perturbation theory (r2SCAN) predicts that tetragonal CuBe2GaSe4 [I-42m] has a high-frequency dielectric constant used as input to AMSET of 7.0.
perturbation theory (r2SCAN) gives monoclinic zinc tungstate (ZnWO4) [P2/c] a high-frequency dielectric constant used as input to AMSET of 4.9.
perturbation theory (r2SCAN) gives orthorhombic CdAlSbS [Pmn2_1] (temperature: 300, bands: hse06, carriers: holes, doping: 19) a high-frequency dielectric constant used as input to AMSET of 7.7.
perturbation theory (r2SCAN) gives monoclinic RbCuHfSe3 [P2_1/m] a high-frequency dielectric constant used as input to AMSET of 6.6.
perturbation theory (r2SCAN) gives pyrite-type CdSe2 (temperature: 600, bands: hse06, carriers: holes, doping: 19) a high-frequency dielectric constant used as input to AMSET of 8.9.
perturbation theory (r2SCAN) gives cubic copper vanadium telluride (Cu3VTe4) [P-43m] a high-frequency dielectric constant used as input to AMSET of 10.1.
perturbation theory (r2SCAN) predicts that CaNb2O6 [Pbcn] has a high-frequency dielectric constant used as input to AMSET of 4.4.
perturbation theory (r2SCAN) predicts that orthorhombic Ba3In2Te2S4 [Imm2] (temperature: 900, bands: hse06, carriers: holes, doping: 19) has a high-frequency dielectric constant used as input to AMSET of 5.3.
perturbation theory (r2SCAN) predicts that tetragonal KSn [I4_1/acd] has a high-frequency dielectric constant used as input to AMSET of 8.8.
perturbation theory (r2SCAN) gives Sb4Te3S3 [R3m] a high-frequency dielectric constant used as input to AMSET of 23.8.
perturbation theory (r2SCAN) gives tetragonal In2SbP [I-42d] a high-frequency dielectric constant used as input to AMSET of 12.7.
perturbation theory (r2SCAN) gives orthorhombic SrNb8O14 [Pbam] (temperature: 600, bands: hse06, carriers: electrons, doping: 19) a high-frequency dielectric constant used as input to AMSET of 11.0.
perturbation theory (r2SCAN) predicts that triclinic Cu2ZnGeTeS3 [P1] (temperature: 600, bands: hse06, carriers: electrons, doping: 19) has a high-frequency dielectric constant used as input to AMSET of 9.8.
perturbation theory (r2SCAN) predicts that orthorhombic Cd2ZnS3 [Imm2] has a high-frequency dielectric constant used as input to AMSET of 5.5.
perturbation theory (r2SCAN) gives Cs2AgTaTe4 [Fddd] a high-frequency dielectric constant used as input to AMSET of 5.2.
perturbation theory (r2SCAN) predicts that orthorhombic K2ZnO2 [Ibam] has a high-frequency dielectric constant used as input to AMSET of 3.1.